Formula	Space group	Case	Theory	Remark	Trap level Et − Ev (3+/2+) [eV]	Trap depth Ec − Et (3+/2+) [eV]
1T-HfS2	P-3m1, #164	Si(S) defect	HSE06	not converged with the cell's size; a lower state may be missing	1.42	0.44